First-principles data

rhombohedral Li4MnCo3O8 (R-3m), -2% (0001) biaxial strain
functional: PBEsol
remark: doubtful: the average over energy may be far from the value at the Fermi level itself, and can even change the other way
spin polarisation near the Fermi level: -65.13 %